When the yttrium iridium selenide Y3IrSe2 (space group Fddd) is calculated with r²SCAN, the Y 4d partial density of states at the Fermi level per eV per Y atom is 0.89, the Ir 5d partial density of states at the Fermi level per eV per Ir atom is 0.12 and the Se 4p partial density of states at the Fermi level per eV per Se atom is 0.13.
We ran r²SCAN on La2Cu4InGe3 (space group P-4m2) and found that its Ge 4p partial density of states at the Fermi level per eV per Ge atom is 0.36.
We ran r²SCAN on ScZr3Zn4 intermetallic (space group P4/mmm) and found that its Sc 3d partial density of states at the Fermi level per eV per Sc atom is 0.98, its Zr 4d partial density of states at the Fermi level per eV per Zr atom is 0.90 and its Zn 3d partial density of states at the Fermi level per eV per Zn atom is 0.012.
We ran r²SCAN on the strontium copper zinc germanide Sr2CuZn4Ge3 (space group P-4m2) and found that its Sr 4d partial density of states at the Fermi level per eV per Sr atom is 0.34, its Cu 3d partial density of states at the Fermi level per eV per Cu atom is 0.084, its Zn 3d partial density of states at the Fermi level per eV per Zn atom is 0.012, its Ge 4s partial density of states at the Fermi level per eV per Ge atom is 0.014 and its Ge 4p partial density of states at the Fermi level per eV per Ge atom is 0.37.